According to HSE06, Ba replacing Zr in monoclinic O₂Zr (No. 14) (charge -1, spin 1/2, about C1 symmetry, nucleus: Zr with 7 O at 2.02 to 2.35 Å, 2.14 Å from the atom with the most spin) (remark: this charge is never the stable one) has a ⁹¹Zr nuclear quadrupole coupling constant (NQCC) of -25.9 MHz, an asymmetry parameter η of 0.18, a Voronoi atomic spin population ρ of 0.003 electrons, a net p-electron spin within the atom's projector augmented-wave sphere of 0.001 electrons and a d contribution to the site's PAW-sphere spin magnetisation of 0.001 electrons.